Simulation summary

r2SCAN predicts that Ba1 Ni5 P2 [Immm] has an average Bader charge of Ba of 1.19 e, an average Bader charge of Ni of 0.01 e and an average Bader charge of P of -0.61 e. r2SCAN gives IrPd3 [I4/mmm] an average Bader charge of Ir of -0.06 e and an average Bader charge of Pd of 0.02 e. r2SCAN predicts that Hf6FeGa2 [P-62m] has an average Bader charge of Hf of 0.90 e, an average Bader charge of Fe of -2.13 e and an average Bader charge of Ga of -1.64 e. r2SCAN predicts that Co1 Mg1 Ni1 [Imma] has an average Bader charge of Mg of 1.58 e, an average Bader charge of Co of -0.62 e and an average Bader charge of Ni of -0.96 e. r2SCAN+U predicts that huntite-type erbium iron borate [R32] has an average Bader charge of Er of 2.30 e, an average Bader charge of Fe of 2.02 e, an average Bader charge of B of 2.42 e and an average Bader charge of O of -1.51 e. r2SCAN+rVV10 predicts that Na2WS4 [I-42m] has an average Bader charge of Na of 0.88 e, an average Bader charge of W of 1.83 e and an average Bader charge of S of -0.90 e. r2SCAN predicts that Pd6GaAl2 [P42/mnm] has an average Bader charge of Pd of -0.73 e, an average Bader charge of Ga of 0.70 e and an average Bader charge of Al of 1.83 e. r2SCAN gives Al7 Au1 [Fm-3m] an average Bader charge of Au of -2.36 e and an average Bader charge of Al of 0.34 e. r2SCAN predicts that Co1 S3 Ti1 Tl1 [P21/m] has an average Bader charge of Tl of 0.64 e, an average Bader charge of Co of 0.62 e, an average Bader charge of Ti of 1.78 e and an average Bader charge of S of -1.01 e. r2SCAN gives Au2 Mg3 Rh1 [P4/mmm] an average Bader charge of Mg of 1.61 e, an average Bader charge of Rh of -1.77 e and an average Bader charge of Au of -1.53 e. r2SCAN gives Y1 Zr5 [Cm] an average Bader charge of Y of 0.98 e and an average Bader charge of Zr of -0.20 e. r2SCAN predicts that Co5 Ru1 [Amm2] has an average Bader charge of Co of 0.05 e and an average Bader charge of Ru of -0.27 e. r2SCAN predicts that SrLa2SnO6 [R3] has an average Bader charge of Sr of 1.58 e, an average Bader charge of La of 2.13 e, an average Bader charge of Sn of 2.51 e and an average Bader charge of O of -1.39 e. r2SCAN predicts that In1 Mg2 O6 V1 [R3] has an average Bader charge of Mg of 1.76 e, an average Bader charge of In of 1.94 e, an average Bader charge of V of 2.37 e and an average Bader charge of O of -1.31 e. r2SCAN predicts that Fe1 Si1 Ti1 [Amm2] has an average Bader charge of Ti of 1.38 e, an average Bader charge of Fe of -0.33 e and an average Bader charge of Si of -1.05 e. r2SCAN gives F8 Rb3 Ta1 [P63mc] an average Bader charge of Rb of 0.92 e, an average Bader charge of Ta of 3.28 e and an average Bader charge of F of -0.75 e. r2SCAN predicts that Li2Cr2O7·2H2O [C2/c] has an average Bader charge of Li of 0.92 e, an average Bader charge of Cr of 2.19 e, an average Bader charge of O of -0.97 e and an average Bader charge of H of 0.62 e. r2SCAN+rVV10 predicts that Bi4 Ca1 La2 Sc1 [P2/m] has an average Bader charge of Ca of 1.37 e, an average Bader charge of La of 1.53 e, an average Bader charge of Sc of 1.56 e and an average Bader charge of Bi of -1.50 e. r2SCAN+rVV10 predicts that Fr2UTe4 [I4/mmm] has an average Bader charge of Fr of 0.79 e, an average Bader charge of U of 1.70 e and an average Bader charge of Te of -0.82 e. r2SCAN predicts that Nb2 P1 [Pnma] has an average Bader charge of Nb of 0.80 e and an average Bader charge of P of -1.61 e. r2SCAN predicts that F6 In1 K1 Zn1 [P-31c] has an average Bader charge of K of 0.92 e, an average Bader charge of Zn of 1.51 e, an average Bader charge of In of 2.18 e and an average Bader charge of F of -0.77 e. r2SCAN gives La4CoInBi [Cmcm] an average Bader charge of La of 1.21 e, an average Bader charge of Co of -1.33 e, an average Bader charge of In of -1.77 e and an average Bader charge of Bi of -1.73 e. r2SCAN predicts that O7 P2 Ta1 [P21] has an average Bader charge of Ta of 2.75 e, an average Bader charge of P of 3.90 e and an average Bader charge of O of -1.51 e. r2SCAN gives Al3 Y4 Zn1 [P4/mmm] an average Bader charge of Y of 1.38 e, an average Bader charge of Zn of -1.35 e and an average Bader charge of Al of -1.39 e. r2SCAN gives Ca2 In1 Zn2 [Cmmm] an average Bader charge of Ca of 1.33 e, an average Bader charge of Zn of -0.74 e and an average Bader charge of In of -1.19 e. r2SCAN+U predicts that CaGa2MoO6 [C2/c] has an average Bader charge of Ca of 1.58 e, an average Bader charge of Ga of 1.93 e, an average Bader charge of Mo of 2.39 e and an average Bader charge of O of -1.31 e. r2SCAN gives In1 Nb1 Ti1 [P63/mmc] an average Bader charge of Ti of 1.04 e, an average Bader charge of Nb of 0.07 e and an average Bader charge of In of -1.11 e. r2SCAN predicts that Ag1 Al5 Se8 [C2] has an average Bader charge of Ag of 0.30 e, an average Bader charge of Al of 2.21 e and an average Bader charge of Se of -1.42 e. r2SCAN gives K1 Li3 O4 Pb1 [P-1] an average Bader charge of K of 0.83 e, an average Bader charge of Li of 0.89 e, an average Bader charge of Pb of 1.93 e and an average Bader charge of O of -1.35 e. r2SCAN+rVV10 predicts that AgPuSe2 [P-421m] has an average Bader charge of Ag of 0.27 e, an average Bader charge of Pu of 1.72 e and an average Bader charge of Se of -1.00 e. r2SCAN predicts that Fe3 Mn1 Nb2 [P63/mmc] has an average Bader charge of Nb of 0.79 e, an average Bader charge of Mn of -0.17 e and an average Bader charge of Fe of -0.47 e. r2SCAN gives Au3 Pt2 Sr8 [Cmmm] an average Bader charge of Sr of 1.25 e, an average Bader charge of Pt of -2.32 e and an average Bader charge of Au of -1.78 e.